{"compound": "magnesium zinc oxide Mg2Zn3O5", "space_group": "Imm2, no. 44", "system": "N_O (site 3 of 3), 20% N substitution", "method": "DFT (PBE)", "remark": "doubtful: the moment doesn't fit the electron count, so bands are partly filled on this k-mesh", "net spin magnetic moment per cell [Bohr magnetons]": 0.714, "largest local spin magnetic moment μ_spin [Bohr magnetons]": 0.404}
{"compound": "In2Ga2SSe3", "space_group": "P3m1", "system": "Br substituting for S, 1 in 4", "method": "revPBE+D3", "remark": "doubtful: the moment doesn't fit the electron count, so bands are partly filled on this k-mesh", "net spin magnetic moment per cell [Bohr magnetons]": 0.555, "largest local spin magnetic moment μ_spin [Bohr magnetons]": 0.031}
{"compound": "ZrSn3S8", "space_group": "R-3m", "system": "Sb substituting for S (next to 2 Sn and 1 Zr), 3.12% Sb", "method": "SCAN", "remark": "doubtful", "net spin magnetic moment per cell [Bohr magnetons]": 1}
{"compound": "BST 50/50", "space_group": "Pm, no. 6", "system": "Fe_Ti, 1 out of 8", "method": "r2SCAN meta-GGA", "net spin magnetic moment per cell [Bohr magnetons]": 4, "largest local spin magnetic moment μ_spin [Bohr magnetons]": 3.101}
{"compound": "Cd6SSe4Te", "space_group": "P3m1, no. 156", "system": "neutral V_Cd (site 3 of 6), calculated in a cell of 36 atoms", "method": "DFT (PBE)", "remark": "doubtful", "net spin magnetic moment per cell [Bohr magnetons]": 0.209, "largest local spin magnetic moment μ_spin [Bohr magnetons]": 0.022}
{"compound": "aluminum indium nitride Al3InN4", "space_group": "P-43m, no. 215", "system": "neutral N_i, calculated in a cell of 32 atoms", "method": "SCAN", "net spin magnetic moment per cell [Bohr magnetons]": 1, "largest local spin magnetic moment μ_spin [Bohr magnetons]": 0.318}
{"compound": "InScSi2O7", "space_group": "C2, no. 5", "system": "Cd_In, 1 out of 4", "method": "DFT (PBEsol)", "net spin magnetic moment per cell [Bohr magnetons]": 1, "largest local spin magnetic moment μ_spin [Bohr magnetons]": 0.143}
{"compound": "tungsten molybdenum sulfide W3MoS8", "space_group": "Pmm2, no. 25", "system": "Br_S (site 2 of 4), 1 out of 16", "method": "DFT-LDA", "remark": "doubtful", "net spin magnetic moment per cell [Bohr magnetons]": 0.001, "largest local spin magnetic moment μ_spin [Bohr magnetons]": 0.000}